Computed values

Formula & Symmetry & Case & Functional & Remark & Result & experiment \\
\hline
GeSi2N4 & P21/m & (010) surface, 7.4 Å film & GGA-PBEsol & - & surface energy γ 2.62 J/m^2 & - \\
Sr$_2$HfZrO$_6$ & I4/m & - & GGA-PBEsol & - & ρ$_{calc}$ 6.609 g/cm^3; average distance from each atom to its closest neighbor 2.173 Å; a-axis length 5.726 Å; c 8.291 Å; average distance from Hf to its 6 nearest neighbors 2.066 Å; average distance from Zr to its 6 nearest neighbors 2.086 Å & - \\
Pb$_4$GeSeTe$_4$(11$\bar{2}$0) surface & R3m & 6.6 Å thick & GGA-PBEsol & - & surface energy γ 0.44 J/m^2 & - \\
AlSb & F-43m & (110) surface, 15.4 Å film & PW91 & - & calculated direct band gap 1.294 eV & bulk AlSb (F-43m): smallest direct gap 2.2 eV (Gamma-point gap) \\
Fe2CoNiB4 & Pm & - & r²SCAN & doubtful & density of states within about 0.4 eV of the Fermi energy 0.456 states/eV per atom; DOS spin polarization near E$_F$ -13.26 %; maximum spin magnetic moment on a single atom 1.743 μB & - \\
diamond cubic Si & Fd-3m & - & PBE0 & - & calculated E$_g$ 2.00 eV & band gap 1.11 eV (cubic) \\
bismuth telluride & - & sheet & GGA-PBE & - & a-axis length 4.428 Å; b-axis lattice constant 7.669 Å; average distance from each atom to its closest neighbor 3.120 Å; separation of the outermost nuclei along the surface normal 7.572 Å; average distance from Te to its 3 nearest neighbors 3.149 Å & - \\
WVN2 & P63/mmc & - & revTPSS & - & density of states within about 0.4 eV of the Fermi energy 0.294 states/eV per atom & - \\